Computed values

crystal, symmetry, theory, result
Sc₂Pt₂Ag, P4/mbm, r²SCAN, Sc 3d PDOS per atom integrated over occupied states 1.8; normalized first moment of the occupied Sc 3d projected density of states about E_F -2.86 eV; Pt 5d PDOS per atom integrated over occupied states 9.1; normalized first moment of the occupied Pt 5d projected density of states about E_F -3.66 eV; Ag 4d PDOS per atom integrated over occupied states 9.8; normalized first moment of the occupied Ag 4d projected density of states about E_F -4.82 eV
LaAu8Al2, P-1, r²SCAN, La 5d PDOS per atom integrated over occupied states 2.3; normalized first moment of the occupied La 5d projected density of states about E_F -3.35 eV; La 4f PDOS per atom integrated over occupied states 0.2; normalized first moment of the occupied La 4f projected density of states about E_F -2.69 eV; Au 5d PDOS per atom integrated over occupied states 9.7; normalized first moment of the occupied Au 5d projected density of states about E_F -4.97 eV
La₇YAl₈O₂₄, Pm3̄m, r²SCAN, Al 3p PDOS per atom integrated over occupied states 0.6; centroid of the occupied Al 3p PDOS (E_VBM = 0) -4.06 eV; O 2p PDOS per atom integrated over occupied states 5.0; centroid of the occupied O 2p PDOS (E_VBM = 0) -2.28 eV
YIn₂CrS₆, R3, r²SCAN, Y 4d PDOS per atom integrated over occupied states 1.7; In 5s PDOS per atom integrated over occupied states 0.9; centroid of the occupied In 5s PDOS (E_VBM = 0) -5.82 eV; In 5p PDOS per atom integrated over occupied states 1.5; Cr 3d PDOS per atom integrated over occupied states 4.6; centroid of the occupied Cr 3d PDOS (E_VBM = 0) -1.80 eV